{"formula": "α-quartz silicon(IV) oxide", "sg": "P3₂21, #154", "case": "Os_Si center, total magnetization (μB): 2 for q = +2, 1 for q = +1", "xc": "HSE06", "remark": "the spin is unsure; such values missed their lab check", "relaxation energy (charge +2, from the geometry of charge +1) [eV]": 1.24, "Huang Rhys factor (charge +2, from the geometry of charge +1)": 39, "effective phonon energy (charge +2, along the +2/+1 configuration coordinate) [meV]": 25, "relaxation energy (charge +1, from the geometry of charge +2) [eV]": 1.37, "Huang Rhys factor (charge +1, from the geometry of charge +2)": 36, "effective phonon energy (charge +1, along the +2/+1 configuration coordinate) [meV]": 31}